First-principles data

Calculations on tetragonal YHf2Al4 (space group I4/mmm) (+1.6% (001) biaxial strain) with rSCAN yield a calculated energy band gap of 0.00 eV.

Calculations on monoclinic Cd5HgO6 (space group C2/m) with optB88-vdW yield a density of states N(E) averaged over approximately EF ± 0.4 eV of 0.295 states/eV per atom.